## theta-Al2O3, defect pair of an interstitial hydrogen atom and a gallium-for-aluminum substitution, charge +1, C1 symmetry, local vibrational mode: the 2nd highest of 3, a bend or wag of H across its bonds to O and O
r2SCAN results
harmonic wavenumber: 1432 cm-1
harmonic wavenumber (100-site cell, one k-point): 1437 cm-1
harmonic wavenumber (D in place of the defect's H): 1039 cm-1

## cassiterite (SnO2), defect pair of a nitrogen-for-oxygen substitution and a fluorine-for-oxygen substitution, charge 0, C2v symmetry, local vibrational mode: the highest of 3
r2SCAN results
remark: its lab check passed, but had no case like this; may lie within the host's longitudinal optical band
harmonic wavenumber: 818 cm-1
harmonic wavenumber (¹⁵N in place of ¹⁴N at the defect's N): 796 cm-1

## Al(111) with no preadsorbed species, band of the C-C stretch of CH bonded to two C (mixed with the bend of CH bonded to two C; the 3rd highest in wavenumber of 4 such; one mode per cell) at the reacting site after the step RuCp2 → Ru(C5H5)* + C5H5*, 1.1 nm² supercell
rev-vdW-DF2 results
remark: such values missed their lab check in r2SCAN+rVV10; the product may have lower forms
harmonic wavenumber: 1104 cm-1

## cubic InP [No. 216], interstitial phosphorus, charge +1, Cs symmetry, local vibrational mode: the highest of 7 found about its light atoms
RPBE at r2SCAN's lattice results
harmonic wavenumber (64-site cell, one k-point): 438 cm-1